DFT results

rev-vdW-DF2 predicts that the band of the bend of OH bonded to Si (mixed with the Si-O stretch of OH bonded to Si; the lower in wavenumber of 2 such; 2 modes per cell) at the reacting site after the step O-H* + SiMe3Cl → O-SiMe3* + HCl on a-SiO$_{2}$ (4.1 OH/nm²) (lateral cell size 1.5 nm²) (remark: such values missed their lab check in r2SCAN+rVV10; one small patch, and a learned potential made the glass; the product may have lower forms) has an intensity-weighted harmonic frequency ΣI_iω_i/ΣI_i of 896 cm^-1.